{"formula": "KHSe3", "sg": "P-1", "case": "(100) surface, 6.3 Å film", "xc": "BEEF-vdW", "calculated minimum direct energy gap [eV]": 1.145}
{"formula": "Zr2Ni2GaSb", "sg": "I-42d", "xc": "HSE06", "calculated minimum direct energy gap [eV]": 0.707, "reciprocal of the direction-averaged inverse hole effective mass [m0]": 0.603}
{"formula": "BaHAt(100) surface", "sg": "P4/nmm", "case": "7.1 Å thick film", "xc": "mBEEF", "calculated minimum direct energy gap [eV]": 3.437}
{"formula": "InAs", "sg": "P42/mnm", "case": "(001) surface, 8.6 Å film", "xc": "HSEsol", "calculated minimum direct energy gap [eV]": 1.288, "lab value": "bulk InAs (cubic, F-43m): band gap 0.36 eV (300 K)"}